First-principles data

The (001) facet of Pt2Ni3 in #12 (12.6 Å film) was studied in DFT-PBE, where its mean NN distance equals 2.534 Å, its slab thickness between the outermost nuclei equals 11.40 Å and its min. internuclear distance equals 2.485 Å.

The (001) facet of AgAl3 in #12 (14.4 Å film) was studied in DFT-PBEsol, where its mean NN distance equals 2.741 Å, its slab thickness between the outermost nuclei equals 13.17 Å and its min. internuclear distance equals 2.662 Å.

The (100) facet of Ga5P4Sb in #119 (7.9 Å film) was studied in DFT-PBEsol, where its mean NN distance equals 2.364 Å, its slab thickness between the outermost nuclei equals 6.900 Å and its min. internuclear distance equals 2.319 Å.

The (11-20) facet of TaSiC2 in #186 (8.0 Å film) was studied in DFT-PBEsol, where its mean NN distance equals 1.907 Å, its slab thickness between the outermost nuclei equals 6.609 Å and its min. internuclear distance equals 1.813 Å.

Within DFT-PBEsol, the (010) facet of HfNiGeSi in #11 (3.7 Å film) is found to have a mean NN distance of 2.382 Å, a slab thickness between the outermost nuclei of 2.058 Å and a min. internuclear distance of 2.255 Å.

The (0001) surface of TaGeSi in P3212 (11.1 Å film) was studied in DFT-PBEsol, where its mean NN distance equals 2.590 Å, its slab thickness between the outermost nuclei equals 9.318 Å and its min. internuclear distance equals 2.521 Å.

A (11-20) film of ScBC (about 7 Å thick, with Li for the outermost Sc) was studied in DFT-PBEsol, where its mean NN distance equals 1.836 Å, its out-of-plane distance between the outermost atoms equals 6.185 Å and its nearest-neighbour distance from a substitution site to the rest of the slab equals 2.549 Å.

Within DFT-PBE, the (001) surface of RuRhO4 in P21/c (10.3 Å film) is found to have a mean NN distance of 1.924 Å, a slab thickness between the outermost nuclei of 9.165 Å and a min. internuclear distance of 1.837 Å.

Within PBE+D3(BJ), a sheet of TiSnSe4 in C2/m (2 layers) is found to have a mean NN distance of 2.591 Å, an out-of-plane distance between the outermost atoms of 9.193 Å and an average interlayer distance d of 5.992 Å.

Within DFT-PBEsol, the (010) surface of Fe3CoPdNi in Amm2 (5.5 Å film) is found to have a mean NN distance of 2.453 Å, a slab thickness between the outermost nuclei of 3.825 Å and a min. internuclear distance of 2.376 Å.

A sheet of WMoTeSe3 was studied in DFT-PBEsol, where its mean NN distance equals 2.552 Å, its out-of-plane distance between the outermost atoms equals 3.781 Å, its unit-cell parameter a equals 6.646 Å, its b-axis lattice constant equals 11.50 Å, its avg. distance from Te to its 3 NNs equals 2.706 Å and its avg. distance from Se to its 3 NNs equals 2.523 Å.

Within DFT-PBE, a (100) film of InGa2P2As (about 8 Å thick (on the ordered crystal's own axes), with N for the outermost As) is found to have a mean NN distance of 2.276 Å, an out-of-plane distance between the outermost atoms of 6.399 Å and a nearest-neighbour distance from a substitution site to the rest of the slab of 1.905 Å.

The (010) facet of Y2Sc3N5 in #71 (4.6 Å film) was studied in DFT-PBEsol, where its mean NN distance equals 2.155 Å, its slab thickness between the outermost nuclei equals 2.791 Å and its min. internuclear distance equals 2.092 Å.

The (11-20) facet of Zn3S2Se in #156 (3.9 Å film) was studied in DFT-PBEsol, where its mean NN distance equals 2.264 Å, its slab thickness between the outermost nuclei equals 2.539 Å and its min. internuclear distance equals 2.239 Å.

Within DFT-PBEsol, the (110) facet of Pb2SSe in #123 (12.0 Å film) is found to have a mean NN distance of 2.813 Å, a slab thickness between the outermost nuclei of 9.077 Å and a min. internuclear distance of 2.731 Å.

Within DFT-PBEsol, a (100) film of Sn (about 9 Å thick, with Si for the outermost Sn) is found to have a mean NN distance of 2.809 Å, an out-of-plane distance between the outermost atoms of 4.646 Å and a nearest-neighbour distance from a substitution site to the rest of the slab of 2.809 Å.